Calculated properties

| Crystal | Space group | Case | Functional | Density of states within about 0.4 eV of the Fermi level [states/eV per atom] | Spin polarisation near the Fermi level [%] | Net spin moment of the cell [μB] | Largest spin moment on one atom [μB] |
|---|---|---|---|---|---|---|---|
| ZrCoC | P-62m | neutral C vacancy (9-fold site), 27-atom cell | r²SCAN+rVV10 | 0.408 | -8.89 | 6.739 | 1.299 |